K3SbTe3 (space group #198)
functional: r²SCAN+rVV10 and r²SCAN
hole Frohlich coupling: 6.83
mean longitudinal polar phonon: 15 meV